SrCaPdO3 in Imm2 by r²SCAN shifted to the HSE06 gap -> na(589 nm) 2.10, real part of the refractive index for E ∥ b at 589 nm 2.41, refractive index nc at 589 nm 2.31